First-principles data

crystal; system; theory; remark; d_O-Si [Å]; O–In bond length to the adsorbate [Å]; r(H···A) as hydrogen-bond acceptor from O–H [Å]
α-cristobalite SiO2(101) with 4.9 Q³ silanols/nm²; "surface O atom (bonded to Si, and to In of the adsorbate; accepting an H bond from O; 0.4 Å below the adsorbate-free surface's top heavy atom) beside the adsorbed product of the step O-InEt2* + O3 → O-InEt(OOOEt)* (earlier: InEt3 binds at O-H and loses Et as C2H6), θ = 0.61 nm⁻²"; r2SCAN+rVV10; the product may have lower forms; 1.60; 2.06; 2.16